Task: estimate the HSE03 result for P substituting for C in a sheet of C (1 in 32).
Answer: calculated widest gap near the Fermi level 0.555 eV, calculated gap between filled and empty levels 0.555 eV, net spin moment of the cell 1 μB and largest spin moment on one atom 0.104 μB